DFT results

BeZnS$_2$ (No. 187) by PBEsol => cell volume per atom 17 Å³/atom
cubic strontium magnesium tungstate, pressurized to 2 GPa by PBE => cell volume per atom 13 Å³/atom
Pb$_3$CdTe$_4$ (No. 139) by GFN1-xTB (tight binding) => cell volume per atom 30 Å³/atom
ordered Mg$_{0.5}$Zn$_{0.5}$O (No. 26), uniaxial strain ε = -2% along [100] by rigid-ion Morse (force field) => cell volume per atom 12 Å³/atom